Calculated properties

We ran revPBE on WSi3C4 [P-43m] and found that its mean atomic volume is 11.5 A^3/atom.